Computed values

formula, system, method, remark, nuclear quadrupole coupling constant C_Q of ¹⁷O [MHz], electric field gradient asymmetry parameter
low-density a-InGaZnO4 (ρ = 5.24 g/cm³), "O atom (bonded to 2 In and 1 Ga; 3.15 Å from the defect) at an O vacancy (charge +2; the missing O was bonded to 1 In, 1 Ga and 1 Zn; nearest metals In at 2.3 Å, Zn at 2.4 Å, Ga at 2.8 Å, In at 3.1 Å and Ga at 3.4 Å)", DFT-r2SCAN, such values missed their lab check; a learned potential made the glass, 4.77, 0.54